DFT results

[ωB97M-V/SMD//B3LYP-D4] the intermediate in the aqueous cleavage of the Si-O bond of Si(OH)3-OSO2OH (a cluster model of SiO2 in sulfuric acid) by OH⁻ with N(CH3)4⁺, 3 further explicit waters, etchant at 1 mol/L, its parts already together, associative path; at this point: adduct: Si-O Wiberg bond order (bond to the leaving group) = 0.51, intrinsic atomic orbital charge on the central Si = 1.87 e, intrinsic atomic orbital charge on the leaving O = -0.96 e
[HSE06 hybrid DFT] interstitial C near the interface of SiO2 on 4H-SiC(11-20), 1.3 Å into the amorphous SiO2 from interface 2, bonded to 1 C + 1 H + 1 O + 1 Si at charge +2, bonded to 1 O + 2 Si at charge -2 (remark: one site in one model; one charge is only metastable; includes a wider rearrangement of the stack; this method missed its lab check): vertical level above valence band of 4H-SiC (charge -2 to -1) = 3.00 eV, relaxation energy after the vertical transition (charge -2 to -1) = 0.82 eV, mass-weighted displacement ΔQ between the charge states (-1/-2) = 1.5 amu^½ Å